DFT results

harmonic transition-state theory on rev-vdW-DF2 predicts that Mo(C6H6)2(a) → Mo(C6H6)(a) + C6H6(a) on Mo(321) precovered with 6.6 × 10¹⁴ CO/cm² (1.67 nm² cell) (remark: this method missed its lab check on clean surfaces' barriers; a bond is so stretched that an adsorbate may be little more than its pieces; the saddle has no imaginary mode on a rigid slab; a lower path may have been missed; may be too fast, as any rise to the separated fragments isn't counted) has a log10 k_fwd (s⁻¹) at 200 °C of 6.4, a log10 k_fwd (s⁻¹) at 300 °C of 7.5 and a log10 k_fwd (s⁻¹) at 400 °C of 8.3.
HSE06 hybrid DFT gives a C substitutional on Mg (C_{Mg}) in cubic ordered Mg0.75Cd0.25Te (P-43m, #215) (an ordered alloy) a shortest C–Mg separation, defect charge -3 of 2.05 angstrom and an off-center distance of the C dopant, charge state -3 of 2.74 angstrom.
TASK on r2SCAN geometries gives AlAs:Zn (F-43m, [Zn] = 1.4×10²¹ cm⁻³, 6.25% of the Al sublattice) (periodic array of neutral dopants, at the undoped r2SCAN lattice, no spin-orbit coupling) (remark: the same calculation in HSE06 missed its lab check) a theoretical shift in band-gap energy when the undoped host is given as many holes, balanced by a uniform negative background charge of 0.056 eV, a conductivity effective mass of the undoped host with an equal hole concentration in jellium of 0.579 m₀ and an unscreened ħω_p (undoped host, same hole concentration in jellium) of 1.80 eV.
harmonic transition-state theory on RPBE//rev-vdW-DF2 gives the reaction Ni(CH2CHCH2)(Cp)* → Ni(Cp)* + CH2CHCH2* on Al/Ni-terminated NiAl(110) precovered with 2.1 CH3CH(CH2)CH3 per nm² (0.94 nm² cell) (remark: the path may rise further; only an estimate, as no saddle converged; may be too fast, as any rise to the separated fragments isn't counted; the reactant is unbound in this method, so this means little) a log10 k_fwd (s⁻¹) at 200 °C of -0.7, a log10 k_fwd (s⁻¹) at 300 °C of 1.5 and a log10 k_fwd (s⁻¹) at 400 °C of 3.1.
PBEsol ΔSCF on r2SCAN+rVV10 geometries predicts that an O atom (bonded to 2 Si of the surface) of reacted RuO4 (split into ORu (on Ge and Si), 2 × O (on Ge and Si) and O (on Si)) on Si0.5Ge0.5(100)-p(2×2) (clean, asymmetric-dimer model) (coverage 0.82 per nm²) (remark: not checked against measurements; one random arrangement of the alloy; other products may be lower) has an O 1s BE shift (reference: O attached to Ru in RuO4 vapor) of -3.00 eV.
r2SCAN meta-GGA gives an unsupported 1.53-nm-thick nanosheet with (111) faces, made of cubic Al2Sc (Fd-3m, #227) (13 atomic layers, both faces Al-terminated and cut 1.64 Å above the next Sc layer) a Fermi-level DOS per atom of 0.440 states/(eV atom).
r2SCAN with a full core hole gives an O atom (neighbours Zn at 1.94 Å (which has 3 O), Zn at 1.98 Å (4 O), Zn at 1.98 Å (4 O), In at 2.16 Å (5 O); 3.17 Å from the defect) at an O vacancy (charge +2; the missing O was bonded to 1 In and 2 Zn; nearest metals In at 2.2 Å, Zn at 2.7 Å, Zn at 2.8 Å, Zn at 2.8 Å and Zn at 3.0 Å) in amorphous In-Ga-Zn oxide (In:Ga:Zn = 5:1:6) (1 eV broadening, energy scale calibrated to ZnO's measured peak) (remark: such values missed their lab check; a learned potential made the glass; includes a lasting rearrangement of the glass) a X-ray absorption onset E_onset at the O K edge (0.25 Mb criterion) of 532.17 eV, a spectral centroid Ec of the oxygen K-edge absorption in the range 528 to 548 eV of 538.46 eV, an O K-edge XANES peak energy (peak 1 of 3) of 534.1 eV, an absorption peak position E_peak at the O K edge (peak 2 of 3) of 535.5 eV and an O K-edge XANES peak position (peak 3 of 3) of 541.4 eV.
LC-ωPBE-D3(BJ)/SMD//B3LYP-D4 predicts that the aqueous oxidation of the Si-As bond of SiH2(OH)-AsH2 (a cluster model of arsenic-doped silicon) by H2O2 with HF (3 further explicit waters, etchant at 1 mol/L, its parts already together, multistep oxidation) (remark: this method missed its lab check) has a Gibbs free energy of the reactant complex relative to the separated reactants at 25 °C of 16.3 kJ/mol, a ΔG(separated reactants → intermediate adduct) at 25 °C of 87.9 kJ/mol, a relative Gibbs energy of transition state 2 (separated reactants = 0), As–O formation with Si–As and O–O cleavage and 2 H transfers, 25 °C of 94.0 kJ/mol and a Gibbs free energy change from the separated reactants to the product complex at 25 °C of -375.8 kJ/mol.
r2SCAN+rVV10 predicts that polar orthorhombic HfO2 (space group Pca2_1) with 12.5% of the cations replaced by Sc and 6.25% by Mo (stress-free, one quasi-random Hf26Sc4Mo2O64 cell, uniform polarization reversal with oxygen crossing the cation planes, through Pbcm) (remark: not checked against measurements) has a polarization reversal barrier of 172.2 meV per formula unit, an E_reversed − E_initial (dopants fixed in place) of -0.3 meV per formula unit and a c-axis spontaneous polarization, half the polarization change on switching of 71.6 μC/cm2.
LC-ωPBE-D3(BJ)/SMD//B3LYP-D4 with no outer waters predicts that the aqueous conversion of [Ba(H2O)9]²⁺ (tricapped trigonal prismatic, singlet) to [Ba(H2O)7]²⁺ (capped trigonal prismatic, singlet) (balanced by liquid water) (remark: not checked against measurements) has a ΔG⦵ at 25 °C of -4.9 kJ/mol.
r2SCAN-D4/SMD//B3LYP-D4 predicts that Si-N bond breaking by H2O (NH3-assisted, aqueous, Si3N4 cluster model Si(NH2)(OH)2-NHSiH3) (3 further explicit waters, etchant at 1 mol/L, associative path) (remark: this method missed its lab check) has a free energy of the H-transfer transition state TS4 relative to the isolated reactants at 25 °C of 18.9 kJ/mol, a Gibbs free energy of the fourth intermediate (adduct) relative to the separated reactants at 25 °C of 9.5 kJ/mol and a Gibbs free energy change from the separated reactants to the product complex at 25 °C of -20.9 kJ/mol.
harmonic transition-state theory on rev-vdW-DF2 gives the SiH3–Cl bond-breaking step SiH3Cl* → SiH3* + Cl* on Si-terminated NiSi2(111) with 7.8 CO nm⁻² preadsorbed (1.15 nm² cell) (remark: this method missed its lab check on clean surfaces' barriers; the layer has a lower arrangement that the search missed; the surface itself rearranges; counts from the reactant's rearranged layer; the top may be too high, as its layer is in a higher form than the reactant's; the layer is metastable) a log10 of the reactive sticking probability at 300 °C, assuming no blocking by the layer of -10.5.
HSE06 hybrid DFT predicts that a La substitutional on Zr (La_{Zr}) in zircon-type ZrSiO4 (charge 0, spin 1/2, about C1 symmetry, nucleus: Si with 4 O at 1.61 to 1.66 Å, 2.86 Å from the atom with the most spin) (remark: the defect's images may have set the spin's place) has a ∫(ρ↑ − ρ↓) dV over the atom's Voronoi cell of -0.004 electrons, a PAW-sphere s spin population of the atom of -0.002 electrons and a p-projected spin magnetization within the atom's PAW sphere of -0.003 electrons.
r2SCAN meta-GGA gives the substitutional-interstitial W-O pair (W on the Ru site) in hexagonal Ru (P6_3/mmc, #194) (96-site supercell, 2.81 Å apart, sharing 3 host neighbours, O beside 4 Ru) a relaxation volume difference ΔΩ_rel (pair minus sum of isolated defects) of -0.2 Å³, a greatest distance moved by a host atom of 0.37 angstrom, a q_Bader(W) of 0.87 e, a minimum W-Ru distance of 2.63 angstrom, a distance of the tungsten atom from its nominal lattice position of 0.05 angstrom and a q_Bader(O) of -0.96 e.
rev-vdW-DF2 gives the band of the symmetric Hf-N stretch of N bonded to two C and Hf (mixed with the rock of CH3 bonded to N; symmetric N-C stretch of CH3 bonded to N; one mode per cell) at the reacting site after the step La-O-H* + Hf(NMe2)4 → La-O-Hf(NMe2)3* + HNMe2 (earlier: LaCp3 binds at O-H and loses Cp as CpH, then H2O replaces the grafted group's Cp with OH, releasing CpH (twice)) on α-cristobalite SiO2(101) with 4.9 single silanols per nm² (1.6 nm² cell) (remark: not checked against measurements; other bonds also changed, which the equation doesn't show; the product may have lower forms) a per-cell infrared absorption intensity for light polarized normal to the surface of 0.7 km/mol.
r2SCAN meta-GGA predicts that dissolved Ag in Pd2Si (P-62m) (rich limits set by the pure elements or spontaneous vacancies, ignoring other compounds) (remark: not checked against measurements; this route is in doubt) has an equilibrium interstitial diffusion activation energy Q in the Pd-rich limit, measured from its lowest-energy site of 4.44 eV and an equilibrium interstitial diffusion activation energy Q in the Si-rich limit, measured from its lowest-energy site of 4.21 eV.
HSE06 hybrid DFT gives Ca on Y's site next to Zr on Y's site in cubic Y2O3 (Ia-3) (in its lowest form at each charge) (remark: the supercell may bias an open shell's anisotropy; not checked against measurements) a (0/-1) charge transition level above the VBM at -1.5% hydrostatic volume change of 5.473 eV, a (0/-1) charge transition level above the VBM at +1.5% hydrostatic volume change of 5.398 eV, an Ev-referenced 0/-1 charge-state transition energy at -2% biaxial strain in the (001) plane, most favourable orientation of 5.449 eV, an Ev-referenced 0/-1 charge-state transition energy at +2% biaxial strain in the (001) plane, most favourable orientation of 5.322 eV, a Fermi level above EV at which the stable charge state changes between 0 and -1, for the lowest-energy defect orientation at -1% strain under uniaxial stress along [110] of 5.437 eV and a Fermi level above EV at which the stable charge state changes between 0 and -1, for the lowest-energy defect orientation at +1% strain under uniaxial stress along [110] of 5.413 eV.
r2SCAN ΔSCF on HSE06 geometries predicts that a Si atom (bonded to 2 O at 1.63 Å and 2 N at 1.71 to 1.78 Å; bonded to the added O; 4.1 Å into the amorphous Si4O5N2 from the interface) at a Si dangling bond (backed by two N and one O) with added OH (charge 0; 4.2 Å into the amorphous Si4O5N2 from the interface) in a stack of Si(001)–Si4O5N2 interface (remark: atoms' shifts narrowly missed their lab check; one small model of the interface; the frozen core made Si's shifts 12% too large in test molecules) has a defect-induced shift in the Si 2p binding energy of the same atom of 0.59 eV.
DD-PBE0 on HSE06 geometries predicts that Hf on Al's site next to Hf on Al's site in wurtzite AlN (P63mc) (charge +1, spin 1/2, about Cs symmetry, nucleus: Al with 4 N at 1.88 to 1.89 Å, 3.19 Å from the atom with the most spin, mean of 2 alike) (remark: the isotropic part lacks core polarization) has a ²⁷Al isotropic hyperfine coupling constant of 14.1 MHz and a b(²⁷Al) = (A∥ − A_iso)/2 of 0.82 MHz.
r2SCAN meta-GGA predicts that Li diffusion by exchange with a vacancy in hexagonal TaN (P-62m, #189) (on Ta's site, paired with a vacancy of Ta) (remark: this method missed its lab check; may not be converged with the cell's size; a structure wasn't relaxed in its final electronic state) has a Q at fixed vacancy concentration of 4.64 eV.
r2SCAN on HSE06 geometries predicts that Ge on La's site next to a vacancy of O in hexagonal La2O3 (P-3m1) (charge 0, spin 1/2, on the O site with 4 La at a mean 2.39 Å, about Cs symmetry) (remark: this charge is never the stable one) has a combined contribution of all germanium atoms to the net spin magnetisation of 0.51 electrons, a combined contribution of all lanthanum atoms to the net spin magnetisation of 0.20 electrons and a combined contribution of all oxygen atoms to the net spin magnetisation of 0.28 electrons.
r2SCAN-D4//ωB97X-D3(BJ) predicts that the gas-phase dissociative ionization e⁻ + Pd(MeCp)(allyl) → Pd(allyl)⁺ + MeCp + 2 e⁻ (remark: not checked against measurements) has a minimum energy thermochemically required for the reaction at 0 K of 9.52 eV.
r2SCAN meta-GGA predicts that an H atom (of a hydroxyl; nearest O at 1.002 and 1.59 Å; its O has Zn at 2.04 Å (which has 5 O), Zn at 2.04 Å (4 O), Zn at 2.09 Å (4 O)) at interstitial H (charge -1; as a hydroxyl; nearest metals Zn at 2.3 Å, Zn at 2.5 Å, Zn at 2.5 Å, Zn at 2.6 Å and Ga at 2.9 Å) in amorphous mixed oxide of indium, gallium and zinc in the atomic proportions 1:1:4 (remark: such values missed their lab check, which had only other elements; a learned potential made the glass; it may ionize in a larger cell; metals trap two of the electrons, and in HSE06 such forms are almost never as stable as charge +1; includes a lasting rearrangement of the glass) has a ²H NMR quadrupolar coupling parameter C_Q of 0.185 MHz and an asymmetry parameter η of the electric field gradient tensor of 0.06.
r2SCAN+rVV10 predicts that the etch step (*N)3SiF + CH3F(g) → (*N)2SiF2 + *N(CH3) (CH3F breaking the Si-N back bond) on a-Si3N4 with coverages of 4.3 nm⁻² for F and 4.3 nm⁻² for NH (at the Si that starts bonded to F at 1.58, N at 1.73, N at 1.77 and N at 1.80 Å, whose 1.80 Å bond breaks, 1.16 nm² cell) (remark: not checked against measurements; one patch of a glass that a learned potential made; one site of one small amorphous model; the surface is metastable, as it has a lower form) has an initial-state adsorption energy Ead (negative for binding) of -0.40 eV.